When TiTa2WN4 (P3m1) is calculated with DFT-PBEsol, the density of states within about 0.2 eV of the Fermi level is 0.263 states/eV per atom.

We ran DFT-r2SCAN on the neutral Nb self-interstitial ($\mathrm{Nb_{i}}$) in SrNbIr$_{2}$Al (I-4m2) (periodic cell with 25 atoms) and found that its density of states within about 0.4 eV of the Fermi level is 0.655 states/eV per atom.

When a neutral vacant W site ($\mathrm{Va_{W}}$) in WPd$_{6}$In (P4/mmm) (periodic cell with 32 atoms) is calculated with DFT-r2SCAN, the density of states within about 0.4 eV of the Fermi level is 0.395 states/eV per atom.

We ran DFT-r2SCAN on the (311) surface of fluorite-type PtSn$_{2}$ (9.7 Å slab) and found that its computed band gap is 0.00 eV.

We ran DFT-PBEsol on the (11-20) surface of TiSiC2 (R3m) (7.9 Å film) (remark: doubtful: the cells may differ in a second way, such as a distortion that only some of them made, so their differences needn't come from the stated change) and found that its electron affinity is 4.16 eV.

We ran DFT-HSE06 on W3CoB3 (Cmcm) and found that its density of states within about 0.4 eV of the Fermi level is 0.304 states/eV per atom.

When a neutral vacant Pt site ($\mathrm{Va_{Pt}}$) (site 1 of 3) in Sr$_{2}$Pt$_{4}$AlGe$_{3}$ (P-4m2) (periodic cell with 30 atoms) is calculated with DFT-PBEsol, the density of states within about 0.4 eV of the Fermi level is 0.495 states/eV per atom.

We ran DFT-HSE06 on a neutral P-on-In antisite defect ($\mathrm{P_{In}}$) (site 2 of 2) in ordered In$_{0.5}$Al$_{0.5}$P$_{0.25}$As$_{0.75}$ (P3m1) (32-atom supercell, elemental reference states) and found that its formation energy is 2.32 eV.

When the (100) surface of MgAu8Al2 (C2/m) (13.8 Å film) is calculated with DFT-PBEsol, the surface energy is 1.13 J/m².

We ran DFT-r2SCAN on a neutral Pt vacancy (site 2 of 3) in Th3Pt4 (R-3) (28-atom cell) and found that its density of states within about 0.4 eV of the Fermi level is 0.634 states/eV per atom.

When a neutral Te-on-Li antisite defect ($\mathrm{Te_{Li}}$) in LiNbTe$_{2}$ (P6$_{3}$/mmc) (periodic cell with 32 atoms) is calculated with DFT-PBEsol, the mean outward shift of the defect site's first shell of neighbours is 0.213 Å and the largest shift of a host atom is 0.220 Å.

We ran HISS+SOC on a two-dimensional (2D) nanosheet of GaSBr (Pmn2$_{1}$) (3L) and found that its electron affinity is 3.84 eV.

We ran r2SCAN+rVV10 on Fe substituting for Mn in MnI4 (P-1) (1 in 6) (remark: doubtful: the moment doesn't fit the electron count, so bands are partly filled on this k-mesh) and found that its net spin moment of the cell is 19.25 μB and its largest spin moment on one atom is 3.782 μB.

When ZrPd$_{2}$Al$_{5}$ (I4/mmm) is calculated with EAM (force field) (remark: doubtful: it relaxed to a cell whose proportions differ from the given one's by over 8%), the elastic constant C44 is 29.00 GPa, the Poisson's ratio (Hill average) is 0.382, the longitudinal speed of sound in a polycrystal is 4.814 km/s, the transverse speed of sound in a polycrystal is 2.105 km/s and the elastic Debye temperature is 276.6 K.

When stannite-type Cu$_{2}$HgSiTe$_{4}$ is calculated with DFT-HSE06, the computed band gap is 0.87 eV.

We ran mBEEF on the (001) surface of YNiIn$_{2}$ (Cmcm) (10.9 Å slab) (remark: doubtful: it includes the strain energy of another functional's geometry) and found that its surface energy is 1.35 J/m².

When a (110) film of TiNb (about 10 Å thick) is calculated with rev-vdW-DF2, the density of states within about 0.2 eV of the Fermi level is 1.594 states/eV per atom.

We ran DFT-PBEsol on a thin film exposing the (100) face of BaCuGe$_{3}$ (thickness ≈ 9 Å, indices referred to the ordered cell, Ag substituted for the outermost Cu) and found that its work function is 3.60 eV.

When MgScIrNi (F-43m) is calculated with DFT-r2SCAN, the lattice constant a is 6.243 Å.

When a neutral F monovacancy (VF) in GaAgFr2F6 (Fm-3m, cubic) (supercell of 30 atoms) is calculated with DFT-PBEsol (remark: doubtful), the net spin moment of the cell is 0.111 μB and the largest spin moment on one atom is 0.025 μB.

When TaRh$_{2}$Al (I4/mmm) is calculated with SevenNet-l3i5 (machine-learned potential), the shear modulus (Hill average) is 76.95 GPa, the Young's modulus (Hill average) is 206.5 GPa, the elastic constant C11 is 286.8 GPa, the elastic constant C12 is 188.8 GPa, the elastic constant C13 is 167.8 GPa and the elastic constant C33 is 340.4 GPa.

When ordered LaAu$_{2}$Ga$_{1.5}$Al$_{0.5}$ (C222) is calculated with DFT-HSE06, the density of states within about 0.4 eV of the Fermi level is 0.406 states/eV per atom.

We ran DFT (LDA) on B2 NiAl and found that its density of states within about 0.4 eV of the Fermi level is 0.440 states/eV per atom.

When a neutral vacant Ti site ($\mathrm{Va_{Ti}}$) in TiAl$_{2}$Cl$_{8}$ (C2/c) (periodic cell with 44 atoms) is calculated with r2SCAN+D3(BJ), the net spin moment of the cell is 4 μB and the largest spin moment on one atom is 1.439 μB.

We ran DFT (LDA) on the (110) surface of Ni2AgAl3 (P4/mmm) (10.2 Å film) (remark: doubtful) and found that its density of states within about 0.2 eV of the Fermi level is 0.408 states/eV per atom.

When a two-dimensional (2D) nanosheet of Nb$_{2}$CSTe (P3m1) (1 layer thick) is calculated with r2SCAN+D3(BJ) (remark: doubtful), the work function is 5.86 eV.

We ran DFT-r2SCAN on Na$_{3}$Tl$_{2}$Br$_{5}$ (C2/m) and found that its mean electron effective mass is 0.79 electron masses.

When wolframite-type ScTaO$_{4}$ is calculated with DD-r2SCANH, the computed widest gap near the Fermi level is 6.626 eV and the computed gap between filled and empty levels is 6.626 eV.

We ran DFT-r2SCAN on a neutral Ce interstitial in ceria (CeO2) (Fm-3m) (24-atom cell, O-rich) and found that its formation energy is 13.23 eV.

We ran DFT (LDA) on the (100) surface of TaWO$_{4}$ (Pmn2$_{1}$) (5.5 Å slab) and found that its ionization potential is 4.61 eV.

We ran PET-OMAD-S (machine-learned potential) on SrRhZn (P4/nmm) and found that its bulk modulus is 36 GPa.

When Cd substituting for Ga (site 5 of 7) in Ga7AlSb8 (Cm) (1 in 21) is calculated with DFT-PBEsol (remark: doubtful), the substitution energy is 0.53 eV.